NdCu3Ni4O12 [R-3, no. 148] by r²SCAN (remark: the crystal is unstable) → O2 release energy -2.28 eV per molecule
Tl7HgRu8O28 [R-3m, no. 166] by r²SCAN → O2 release energy 0.97 eV per molecule, relative mass loss Δm/m0 for the first O2 release step 0.5 %
Ca6RuO8 [Fm-3m, no. 225] by r²SCAN (remark: the crystal is unstable) → O2 release energy 3.78 eV per molecule
Sr6MgFe2WO14 [P4, no. 75] by r2SCAN+U (remark: the crystal is unstable) → O2 release energy 1.57 eV per molecule
BaLaCuTiO6 [Pma2] by r2SCAN+U (remark: the crystal is unstable) → O2 release energy 0.98 eV per molecule
Rb2CoTe3O12 [Pmna, no. 53] by r2SCAN+U → O2 release energy 0.93 eV per molecule, relative mass loss Δm/m0 for the first O2 release step 2.0 %
Na3PtO4 [P2/c, no. 13] by r²SCAN (remark: the crystal is unstable) → O2 release energy 1.17 eV per molecule
Co3Sb4O6F6 [R3, no. 146] by r2SCAN+U → O2 release energy 5.03 eV per molecule, relative mass loss Δm/m0 for the first O2 release step 11.0 %
BiCoGeO5 [Pbam, no. 55] by r2SCAN+U (remark: the crystal is unstable) → O2 release energy -0.54 eV per molecule